DFT results

BaV$_{3}$S$_{6}$Cl$_{2}$ (space group P321, trigonal) / r2SCAN+rVV10 (remark: the magnetic order is undecided) / maximum local magnetic moment: 0.93 μB / net magnetization: 0.14 T / lowest energy among non-FM spin configurations, referenced to FM: 0.0 meV per magnetic atom
LaCrS$_{3}$ (space group Pnma, orthorhombic) / DFT-PBE / density: 4.84 g/cc / decomposition energy ΔE$_{d}$ (compound minus competing phases): -7 meV per atom / crystal binding energy relative to isolated atoms: 4.98 eV/atom [experiment: LaCrS3 (triclinic): density 4.24 g/cm³ (single crystal, X-ray density)]